DFT results

We ran DFT-r2SCAN on a Si dangling bond (backed by three Si) near the interface of SiO2 on Si0.75Ge0.25(001) strained to Si (0.8 Å into the Si0.75Ge0.25 from interface 2, total charge +1, reaction: Si-H → H in one of that atom's back bonds) (remark: one path at one site in one model; the products have a lower arrangement; only H's modes are counted; the same calculation in HSE06 missed its lab check) and found that its ZPE correction to the forward barrier (H) is -0.055 eV, its zero-point energy of the transition state minus that of the reactant state, with deuterium is -0.039 eV, its ΔZPE of the reverse barrier with hydrogen is -0.021 eV, its ΔE_ZPE,rev (D) is -0.015 eV, its zero-point energy contribution to ΔE of reaction, with hydrogen is -0.033 eV and its zero-point energy correction to the reaction energy, with deuterium is -0.024 eV.